DFT (r2SCAN) gives zirconium mononitride in Fm-3m, no. 225 (in biaxial tension in (110), equal strains in the plane, free along its normal) (remark: past the first instability in r2SCAN) a ΔV/V0 at 10% biaxial strain of 14.8 %, a ΔV/V0 at 12% biaxial strain of 18.1 %, a ΔV/V0 at 14% biaxial strain of 21.6 %, a ΔV/V0 at 16% biaxial strain of 25.0 %, a ΔV/V0 at 18% biaxial strain of 28.6 % and a ΔV/V0 at 20% biaxial strain of 32.2 %.

DFT (r2SCAN) predicts that a Ga atom (bonded to 4 O; 3.43 Å from the defect) at an O vacancy (charge +2; the missing O was bonded to 2 In and 1 Ga; nearest metals Ga at 2.0 Å, In at 2.5 Å, In at 3.0 Å, In at 3.2 Å and Ga at 3.4 Å) in indium gallium oxide (amorphous, 3 In per 1 Ga) (remark: not checked against measurements; a learned potential made the glass; includes a lasting rearrangement of the glass; without the cell's charged background, about 0.2 eV higher per unit of positive charge; with the core hole its sign may differ) has a Ga 1s binding energy shift without final-state effects, relative to the Ga average in the defect-free film of -0.15 eV and a defect-induced initial-state shift in the Ga 1s binding energy of the same atom of -0.08 eV.

hybrid DFT (HSE06) predicts that interstitial hydrogen close to the interface of o-HfO2(100) with amorphous SiO2 (4.0 Å into the orthorhombic HfO2 from interface 2, bonded to 1 O at charge +1, bonded to 3 Hf at charge -2, Fermi level at the VBM of orthorhombic HfO2, against H2 molecules) (remark: one site in one model; the H stays a proton, with its electrons on the stack's own atoms; not checked against measurements) has an E_f (q = 0) of 2.50 eV.

HSE06//r2SCAN+rVV10 predicts that hydroxylated monoclinic ZrO2(001), with 7.5 bridging OH per nm², after adsorbing 7.5 HCl per nm² (1.07 nm² cell) (remark: a rebuilt layer, which a real surface needn't reach) has a modification-induced vacuum level shift, measured against the potential deep inside the slab of 1.27 eV.

HSE06 on r2SCAN geometries gives an O vacancy holding one H (charge 0; as H on metal; the missing O was bonded to 2 Ga and 1 Zn; nearest metals Zn at 1.6 Å, Ga at 1.9 Å, Ga at 2.1 Å, Zn at 3.1 Å and Zn at 3.5 Å) in amorphous Ga-Zn oxide (Ga:Zn = 1:2) (remark: not checked against measurements; a learned potential made the glass; this form is never the stable one in HSE06) a standard deviation σ of the entire In, Ga and H hyperfine pattern in ESR of 84.7 mT, a second-moment width √M2 of the full In, Ga and H ESR hyperfine envelope omitting the nucleus with the largest share of M2 of 5.2 mT and a spin PR (fraction of the ~160-atom supercell) of 0.037.

optB88-vdW//rev-vdW-DF2 predicts that the reaction Ni(acac)2* + H* → Ni(acac)* + Hacac* on Al-terminated NiAl(100) (Hacac: acetylacetone (enol), acac: acetylacetonate) (remark: this method puts whole depositions too far uphill) has a reaction energy with each species adsorbed separately of 0.08 eV.

DFT (r2SCAN) predicts that an O atom (bonded to 2 Ga and 1 Zn at 1.82 to 2.02 Å) in amorphous InGaZnO_x (In/Ga/Zn molar ratio 1/4/1) (defect-free, quenched sample 6) (remark: such values missed their lab check; a learned potential made the glass) has a nuclear quadrupole coupling constant C_Q of ¹⁷O of 4.91 MHz and an electric field gradient asymmetry parameter of 0.32.

DFT (r2SCAN) gives an In atom (bonded to 5 O; 3.31 Å from the defect) at an O vacancy holding one H (charge -1; as H on metal; the missing O was bonded to 2 Ga and 1 Zn; nearest metals Ga at 1.6 Å, Zn at 1.7 Å, Ga at 1.9 Å, Ga at 2.9 Å and Zn at 3.4 Å) in amorphous In-Ga-Zn oxide (In:Ga:Zn = 1:3:2) (remark: such values missed their lab check, which had only other elements; a learned potential made the glass; it may ionize in a larger cell; metals trap two of the electrons, and in HSE06 such forms are almost never as stable as charge +1) a ¹¹⁵In C_Q of -306 MHz and an electric field gradient asymmetry parameter of 0.70.

r2SCAN ΔSCF on r2SCAN+rVV10 geometries gives a surface Hf atom (bonded to 4 O and 2 F, and to N of the adsorbate; 1.0 Å below the adsorbate-free surface's top heavy atom) beside intact adsorbed NH3 on surface-fluorinated monoclinic HfO2(001) bearing 7.6 bridging fluorine atoms per square nanometer (coverage 0.95 per nm²) (remark: its lab check passed, but had no case like this; one of several forms of this termination; the surface is metastable, as it has a lower form; less sure for a transition metal in a compound) a Hf 4f7/2 relative binding energy (substrate line set to zero) of 0.05 eV, a Hf 4f7/2 initial-state shift vs. the substrate line of -0.27 eV and a final-state component of the Hf 4f7/2 CLS (referenced to the substrate line) of 0.32 eV.

DD-r2SCAN predicts that the S_N–V_N pair in wurtzite gallium(III) nitride in P6_3mc, no. 186 (in its lowest form at each charge) (remark: not checked against measurements) has a relaxation volume in charge state 0 of 10.9 Å3, a rate of change of formation energy with (001) in-plane biaxial tensile strain at charge 0 of -135 meV/%, a lowest slope of formation energy vs. tensile strain among defect orientations, uniaxial stress along [100], charge 0 of -94 meV/% and a maximum ∂E_form/∂ε over orientations, uniaxial tension along [100] with lateral relaxation, charge state 0 of 52 meV/%.

RPBE predicts that an individual Ir adatom at the Re(0001) B-step with triangular microfacets has an energy change on moving from the terrace to the foot of the step of -0.574 eV.

rev-vdW-DF2 predicts that the band of the torsion of OH bonded to Si (one mode per cell) at the reacting site after the step Ge-O-H* + Hf(NMe2)4 → Ge-O-Hf(NMe2)3* + HNMe2 (earlier: GeCl4 binds at O-H and loses Cl as HCl, then H2O replaces the grafted group's Cl with OH, releasing HCl (three times)) on α-cristobalite SiO2(101) surface with 4.9 single silanol groups per nm² (1.6 nm² cell) (remark: not checked against measurements; the product may have lower forms) has an IR intensity per cell with the field normal to the surface of 2.3 km/mol.

DFT (r2SCAN) predicts that Pd in Fm-3m (in shear on (111) along [-1-12], other stresses relaxed) (remark: a lower, probably false magnetic state was set aside; past the first instability in r2SCAN) has a strain perpendicular to the slip plane at a shear strain of 23.6% of 6.3 %, a strain perpendicular to the slip plane at a shear strain of 24.5% of 6.6 %, a strain perpendicular to the slip plane at a shear strain of 25.4% of 7.0 %, a strain perpendicular to the slip plane at a shear strain of 26.2% of 7.3 %, a strain perpendicular to the slip plane at a shear strain of 28% of 8.0 % and a strain perpendicular to the slip plane at a shear strain of 31.5% of 9.3 %.

DFT (PBEsol) predicts that a 3-atom Mn cluster on bare GaAs(110) (lowest form found, unreacted with the surface) (remark: the same calculation in r2SCAN+rVV10 missed its lab check; an atom lies within the surface; rests on an intact structure that is metastable against reacting with the surface) has an energy released per atom when isolated adatoms aggregate into the cluster (positive if exothermic) of 0.36 eV and a cluster binding energy per atom with respect to atoms in vacuum (> 0 if bound) of 2.96 eV.

DFT (r2SCAN) gives (111)-twinned MnP-type NiSi with Ni replaced by Ti at the twin boundary (2.63 solute atoms per nm²) a d_min(Ti-Si) of 2.52 Å, a d_min(Ti-Ni) of 2.59 Å, a Bader partial charge on the Ti solute of 1.30 e and a grain boundary expansion relative to the clean boundary, measured along the boundary normal of 0.09 Å.

DFT (r2SCAN) predicts that an O atom (bonded to 1 In and 3 Zn; 2.75 Å from the defect) at interstitial H (charge -1; as a hydroxyl; nearest metals In at 2.5 Å, Zn at 2.5 Å, In at 2.6 Å, In at 2.7 Å and In at 3.0 Å) in indium zinc oxide (amorphous, 2 In per 1 Zn) (remark: such values missed their lab check; a learned potential made the glass; it may ionize in a larger cell; metals trap two of the electrons, and in HSE06 such forms are almost never as stable as charge +1) has a nuclear quadrupole coupling constant C_Q of ¹⁷O of 2.68 MHz and an electric field gradient asymmetry parameter of 0.72.